DFT results

| Compound | Space group | Method | Remark | Alloy formation enthalpy from the F-43m parent compounds GaN and InN [meV atom⁻¹] |
|---|---|---|---|---|
| tetragonal InGaN2 | P-4m2 | PBE+D3(BJ) | doubtful: it includes the strain energy of another functional's geometry | 44.55 |